Simulation summary

According to r2SCAN, KLuBeS3 (space group Cmcm) has a n(K 3p) per atom summed over filled states of 6.0, a centre of gravity of the occupied K 3p states with respect to the top of the valence band of -13.01 eV, a n(Lu 5d) per atom summed over filled states of 1.9, a n(Lu 4f) per atom summed over filled states of 14, a centre of gravity of the occupied Lu 4f states with respect to the top of the valence band of -3.57 eV and a n(S 3p) per atom summed over filled states of 4.8.
At the r2SCAN level, BaSr3Zn (space group C2/m) shows a n(Ba 5p) per atom summed over filled states of 6.0, an occupied Ba 5p band centre relative to E_F of -14.53 eV, a n(Zn 3d) per atom summed over filled states of 10 and an occupied Zn 3d band centre relative to E_F of -7.22 eV.
According to r2SCAN, Nb3Mn4B7 (space group Cmcm) has a n(Nb 4d) per atom summed over filled states of 4.1, an occupied Nb 4d band centre relative to E_F of -3.51 eV, a n(Mn 3d) per atom summed over filled states of 5.8, an occupied Mn 3d band centre relative to E_F of -2.50 eV, a n(B 2p) per atom summed over filled states of 2.6 and an occupied B 2p band centre relative to E_F of -4.87 eV.
According to r²SCAN+U+rVV10, Na3Fe2Cl8 (space group C2/m) has a n(Fe 3d) per atom summed over filled states of 6.0, an occupied Fe 3d band centre relative to E_F of -5.56 eV, a n(Cl 3p) per atom summed over filled states of 5.6 and an occupied Cl 3p band centre relative to E_F of -2.95 eV.
According to r²SCAN+rVV10, Sb2Si3O9 (space group P63/m) has a n(O 2p) per atom summed over filled states of 5.1 and a centre of gravity of the occupied O 2p states with respect to the top of the valence band of -3.61 eV.
According to r2SCAN, NaYb2F7 (space group Cmm2) has a n(Yb 5d) per atom summed over filled states of 0.9, a centre of gravity of the occupied Yb 5d states with respect to the top of the valence band of -3.76 eV, a n(Yb 4f) per atom summed over filled states of 13, a centre of gravity of the occupied Yb 4f states with respect to the top of the valence band of -1.20 eV, a n(F 2p) per atom summed over filled states of 5.6 and a centre of gravity of the occupied F 2p states with respect to the top of the valence band of -3.11 eV.
At the r2SCAN level, Pd9InSb2 (space group P4/mmm) shows a n(Sb 5s) per atom summed over filled states of 1.6, an occupied Sb 5s band centre relative to E_F of -10.13 eV, a n(Sb 5p) per atom summed over filled states of 3.0 and an occupied Sb 5p band centre relative to E_F of -5.13 eV.
According to r2SCAN, TlMnCrSe3 (space group P21/m) has a n(Tl 6s) per atom summed over filled states of 1.9, a centre of gravity of the occupied Tl 6s states with respect to the top of the valence band of -5.09 eV, a n(Tl 6p) per atom summed over filled states of 0.9, a n(Mn 3d) per atom summed over filled states of 5.4, a centre of gravity of the occupied Mn 3d states with respect to the top of the valence band of -3.02 eV and a n(Cr 3d) per atom summed over filled states of 4.7.
According to r2SCAN, Fe4Pt5Ga (space group P4/mmm) has a n(Ga 4p) per atom summed over filled states of 2.3 and an occupied Ga 4p band centre relative to E_F of -5.48 eV.
At the r²SCAN+rVV10 level, C28H32NiP2S2 (space group P-1) shows a n(S 3p) per atom summed over filled states of 4.5 and a centre of gravity of the occupied S 3p states with respect to the top of the valence band of -2.71 eV.
At the r²SCAN+U level, KCoRhF6 (space group P312) shows a n(K 3p) per atom summed over filled states of 6.0, a centre of gravity of the occupied K 3p states with respect to the top of the valence band of -11.41 eV, a n(Co 3d) per atom summed over filled states of 7.1, a centre of gravity of the occupied Co 3d states with respect to the top of the valence band of -2.52 eV, a n(Rh 4d) per atom summed over filled states of 7.1 and a centre of gravity of the occupied Rh 4d states with respect to the top of the valence band of -1.75 eV.
At the r2SCAN level, Mg12Zn6Ga (space group R-3) shows a n(Zn 3d) per atom summed over filled states of 10, an occupied Zn 3d band centre relative to E_F of -7.52 eV, a n(Ga 4s) per atom summed over filled states of 1.7, an occupied Ga 4s band centre relative to E_F of -6.22 eV, a n(Ga 4p) per atom summed over filled states of 3.8 and an occupied Ga 4p band centre relative to E_F of -2.62 eV.
At the r2SCAN level, EuCdSn (space group P63mc) shows a n(Sn 5s) per atom summed over filled states of 1.4, an occupied Sn 5s band centre relative to E_F of -7.57 eV, a n(Sn 5p) per atom summed over filled states of 3.4 and an occupied Sn 5p band centre relative to E_F of -2.26 eV.
At the r2SCAN level, La2PdPtAu (space group P21/m) shows a n(La 5d) per atom summed over filled states of 2.1, an occupied La 5d band centre relative to E_F of -2.60 eV, a n(La 4f) per atom summed over filled states of 0.2, an occupied La 4f band centre relative to E_F of -2.39 eV, a n(Pd 4d) per atom summed over filled states of 9.3 and an occupied Pd 4d band centre relative to E_F of -2.65 eV.
According to r2SCAN, ZrRhSi (space group P21/m) has a n(Zr 4d) per atom summed over filled states of 3.1, an occupied Zr 4d band centre relative to E_F of -2.37 eV, a n(Rh 4d) per atom summed over filled states of 8.3, an occupied Rh 4d band centre relative to E_F of -2.97 eV, a n(Si 3p) per atom summed over filled states of 2.9 and an occupied Si 3p band centre relative to E_F of -3.40 eV.
According to r2SCAN, Ca3Ag2InAl6 (space group R-3m) has a n(Al 3p) per atom summed over filled states of 2.6 and an occupied Al 3p band centre relative to E_F of -3.02 eV.
At the r2SCAN level, Mg5Pt4Ga (space group P4/mmm) shows a n(Pt 5d) per atom summed over filled states of 9.4, an occupied Pt 5d band centre relative to E_F of -3.38 eV, a n(Ga 4s) per atom summed over filled states of 1.5, an occupied Ga 4s band centre relative to E_F of -6.15 eV, a n(Ga 4p) per atom summed over filled states of 2.8 and an occupied Ga 4p band centre relative to E_F of -3.18 eV.
At the r2SCAN level, Pd6Au3Al (space group P21/m) shows a n(Pd 4d) per atom summed over filled states of 9.4, an occupied Pd 4d band centre relative to E_F of -2.47 eV, a n(Au 5d) per atom summed over filled states of 9.7, an occupied Au 5d band centre relative to E_F of -4.01 eV, a n(Al 3p) per atom summed over filled states of 1.9 and an occupied Al 3p band centre relative to E_F of -4.02 eV.
At the r2SCAN level, SnSi(PO4)2 (space group C2/m) shows a n(Sn 5s) per atom summed over filled states of 1.9, a centre of gravity of the occupied Sn 5s states with respect to the top of the valence band of -3.11 eV, a n(Sn 5p) per atom summed over filled states of 0.8, a centre of gravity of the occupied Sn 5p states with respect to the top of the valence band of -3.80 eV, a n(Si 3p) per atom summed over filled states of 1.0 and a centre of gravity of the occupied Si 3p states with respect to the top of the valence band of -7.65 eV.
At the r2SCAN level, MgHfPd3 (space group Cm) shows a n(Hf 5d) per atom summed over filled states of 2.9, an occupied Hf 5d band centre relative to E_F of -2.70 eV, a n(Pd 4d) per atom summed over filled states of 9.4 and an occupied Pd 4d band centre relative to E_F of -3.21 eV.
According to r2SCAN, ScPd2Sb (space group Pmmn) has a n(Sb 5p) per atom summed over filled states of 3.7 and an occupied Sb 5p band centre relative to E_F of -4.12 eV.
At the r2SCAN level, Ti4ZnC2Sb (space group P-6m2) shows a n(Ti 3d) per atom summed over filled states of 2.9, an occupied Ti 3d band centre relative to E_F of -2.40 eV, a n(Zn 3d) per atom summed over filled states of 10, an occupied Zn 3d band centre relative to E_F of -6.79 eV, a n(C 2p) per atom summed over filled states of 3.4 and an occupied C 2p band centre relative to E_F of -3.59 eV.
At the r²SCAN+rVV10 level, C17H10AgF5N4O2 (space group P-1) shows a n(N 2p) per atom summed over filled states of 3.1, a centre of gravity of the occupied N 2p states with respect to the top of the valence band of -4.59 eV, a n(H 1s) per atom summed over filled states of 0.7, a centre of gravity of the occupied H 1s states with respect to the top of the valence band of -6.43 eV, a n(F 2p) per atom summed over filled states of 5.0 and a centre of gravity of the occupied F 2p states with respect to the top of the valence band of -6.75 eV.
At the r2SCAN level, SrCa3Ag (space group Cm) shows a n(Ag 4d) per atom summed over filled states of 9.9 and an occupied Ag 4d band centre relative to E_F of -5.07 eV.
At the r2SCAN level, ScPd4Sb (space group C2/m) shows a n(Sb 5p) per atom summed over filled states of 3.4 and an occupied Sb 5p band centre relative to E_F of -4.38 eV.
According to r2SCAN, Zr4Rh3Ir (space group I4/mmm) has a n(Zr 4d) per atom summed over filled states of 2.9, an occupied Zr 4d band centre relative to E_F of -3.15 eV, a n(Rh 4d) per atom summed over filled states of 8.3, an occupied Rh 4d band centre relative to E_F of -3.20 eV, a n(Ir 5d) per atom summed over filled states of 8.0 and an occupied Ir 5d band centre relative to E_F of -3.61 eV.
At the r2SCAN level, La5In3O (space group I4/mcm) shows a n(In 5p) per atom summed over filled states of 2.3, an occupied In 5p band centre relative to E_F of -1.14 eV, a n(O 2p) per atom summed over filled states of 4.6 and an occupied O 2p band centre relative to E_F of -5.20 eV.
According to r2SCAN, Ce2NiO2Se2 (space group P-4m2) has a n(O 2p) per atom summed over filled states of 4.7, an occupied O 2p band centre relative to E_F of -4.33 eV, a n(Se 4p) per atom summed over filled states of 4.6 and an occupied Se 4p band centre relative to E_F of -3.34 eV.
According to r2SCAN, Ba4Zn5Al (space group I4mm) has a n(Ba 5p) per atom summed over filled states of 6.0, an occupied Ba 5p band centre relative to E_F of -14.30 eV, a n(Zn 3d) per atom summed over filled states of 10, an occupied Zn 3d band centre relative to E_F of -7.17 eV, a n(Al 3p) per atom summed over filled states of 3.6 and an occupied Al 3p band centre relative to E_F of -2.19 eV.
According to r2SCAN, Cs2CeGe3O9 (space group P63/m) has a n(Ge 4s) per atom summed over filled states of 0.6, a centre of gravity of the occupied Ge 4s states with respect to the top of the valence band of -6.65 eV, a n(Ge 4p) per atom summed over filled states of 1.0, a centre of gravity of the occupied Ge 4p states with respect to the top of the valence band of -3.48 eV, a n(O 2p) per atom summed over filled states of 5.0 and a centre of gravity of the occupied O 2p states with respect to the top of the valence band of -1.62 eV.
According to r2SCAN, Ca2Nb2O7 (space group P21) has a n(Nb 4d) per atom summed over filled states of 2.6, a centre of gravity of the occupied Nb 4d states with respect to the top of the valence band of -3.26 eV, a n(O 2p) per atom summed over filled states of 5.0 and a centre of gravity of the occupied O 2p states with respect to the top of the valence band of -1.81 eV.
According to r2SCAN, Ba3Pd2Sn4 (space group C2/m) has a n(Sn 5p) per atom summed over filled states of 3.2 and an occupied Sn 5p band centre relative to E_F of -1.92 eV.